According to hybrid DFT (HSE06), MoSi2-type Cr2Al (remark: without LO-TO splitting) has a highest-frequency Γ mode without LO–TO splitting of 439 cm-1. At the DFT (r2SCAN) level, TiMn2Ga (Fm-3m, cubic) (+2.4% (001) biaxial strain) (remark: doubtful; without LO-TO splitting) shows a highest-frequency Γ mode without LO–TO splitting of 239 cm-1. At the rVV10 level, TiWSeTe3 (P3m1, trigonal) (remark: without LO-TO splitting) shows a highest-frequency Γ mode without LO–TO splitting of 265 cm-1. At the GAM level, PbSnSSe (P2/m, monoclinic) ([100] axis strained uniaxially by -0.5%) (remark: without LO-TO splitting) shows a highest-frequency Γ mode without LO–TO splitting of 185 cm-1. At the DFT (r2SCAN) level, ZrMo2O8 (Pmn2_1, orthorhombic) ((001) plane strained biaxially by +1.6%, remaining dimensions unchanged) (remark: without LO-TO splitting) shows a highest-frequency Γ mode without LO–TO splitting of 1013 cm-1. At the DFT (r2SCAN) level, Y2Ni2GeSi (P-6m2, hexagonal) (remark: doubtful: it relaxed to a cell whose proportions differ from the given one's by over 8%; without LO-TO splitting) shows a highest-frequency Γ mode without LO–TO splitting of 343 cm-1. According to DFT (r2SCAN), K3AuC4N4 (R3c, rhombohedral) (remark: without LO-TO splitting) has a highest-frequency Γ mode without LO–TO splitting of 2145 cm-1. According to SOGGA11, WSe3 (Pm-3m, cubic) ((001) plane strained biaxially by +2.4%, remaining dimensions unchanged) (remark: without LO-TO splitting) has a highest-frequency Γ mode without LO–TO splitting of 207 cm-1. According to rVV10, VClBr3 (Pmn2_1, orthorhombic) (external pressure of 1 GPa) (remark: without LO-TO splitting) has a highest-frequency Γ mode without LO–TO splitting of 448 cm-1. At the hybrid DFT (HSE06) level, Co2N (Pnnm, orthorhombic) (+3.6% [010]/[100] shear strain) (remark: without LO-TO splitting) shows a highest-frequency Γ mode without LO–TO splitting of 679 cm-1. At the DFT (PBEsol) level, Cd5S4Te (I-4m2, tetragonal) (remark: without LO-TO splitting) shows a highest-frequency Γ mode without LO–TO splitting of 274 cm-1. According to N12, CuHg2AlSe4 (I-42m, tetragonal) (remark: without LO-TO splitting) has a highest-frequency Γ mode without LO–TO splitting of 333 cm-1. At the DFT (PBEsol) level, HfPdCuGe2 (I-4m2, tetragonal) (remark: without LO-TO splitting) shows a highest-frequency Γ mode without LO–TO splitting of 322 cm-1. At the DFT (r2SCAN) level, K2NiF4-type Ba2SnO4 (+0.8% (001) biaxial strain) (remark: without LO-TO splitting) shows a highest-frequency Γ mode without LO–TO splitting of 576 cm-1. According to DFT (PBEsol), Rb2NaAgTiS4 (C222, orthorhombic) (remark: without LO-TO splitting) has a highest-frequency Γ mode without LO–TO splitting of 416 cm-1. At the DFT (PBEsol) level, Mn2InAl (P4/mmm) (on the lattice of Mn2InGa) (remark: without LO-TO splitting) shows a highest-frequency Γ mode without LO–TO splitting of 331 cm-1. Experimentally, TlBr (Pm-3m) has a zone-centre TO phonon of 43 cm⁻¹ (table mostly at 300 K). At the optB88-vdW level, rock-salt TlBr (Fm-3m) (remark: without LO-TO splitting) shows a highest-frequency Γ mode without LO–TO splitting of 60 cm-1. According to DFT (PBEsol), BaCuP (P-6m2) (remark: without LO-TO splitting) has a highest-frequency Γ mode without LO–TO splitting of 249 cm-1. At the DFT (PBEsol) level, HfZrMoRh (P4mm, tetragonal) (external pressure of 9 GPa) (remark: doubtful: differences from other cells or methods may come from unequal k-meshes, smearings or other settings; without LO-TO splitting) shows a highest-frequency Γ mode without LO–TO splitting of 232 cm-1. According to DFT (r2SCAN), InAl2P2Sb (I-4m2) (at 2 GPa) (remark: without LO-TO splitting) has a highest-frequency Γ mode without LO–TO splitting of 415 cm-1. At the DFT (PBEsol) level, BaFe2C2 (I4/mmm, tetragonal) (-1.5% (001) biaxial strain) (remark: without LO-TO splitting) shows a highest-frequency Γ mode without LO–TO splitting of 641 cm-1. According to PET-MAD-S 1.6 (machine-learned potential), La2Zr3Zn2 (R3m) (remark: without LO-TO splitting) has a highest-frequency Γ mode without LO–TO splitting of 209 cm-1. At the PET-OMAD-S (machine-learned potential) level, CdCu4 (I4/m, tetragonal) (remark: without LO-TO splitting) shows a highest-frequency Γ mode without LO–TO splitting of 206 cm-1. According to PET-OMat-S (machine-learned potential), Mo4Cu3Pt (Cmm2, orthorhombic) (remark: without LO-TO splitting) has a highest-frequency Γ mode without LO–TO splitting of 237 cm-1.